PBEsol run on tetragonal KV2S2O [P4/mmm, tetragonal] finished: compression modulus = 65 GPa
PBEsol+D3(BJ) run on rhombohedral Ba2SbBr [R-3m, rhombohedral], with the lattice vectors of Ba2BiBr (remark: doubtful: it relaxed to a cell whose proportions differ from the given one's by over 8%) finished: compression modulus = 24 GPa
PET-OMat-S (machine-learned potential) run on Ba3GeBr2 [Immm] finished: compression modulus = 19 GPa
PET-OMat-S (machine-learned potential) run on half-Heusler TiPdGe finished: compression modulus = 135 GPa